Crystal, Space group, System, Method, "Distance from the P atom to its nearest neighbour, Se (charge 0) [Å]", Displacement of the P atom from the lattice site (charge 0) [Å], "Distance from the P atom to its nearest neighbour, Zn (charge -1) [Å]", Displacement of the P atom from the lattice site (charge -1) [Å]
ordered Mg0.125Zn0.875Se, F-43m, "phosphorus-on-magnesium substitution (P_{Mg}), chemically ordered alloy", HSE06, 2.47, 0.90, 2.40, 0.85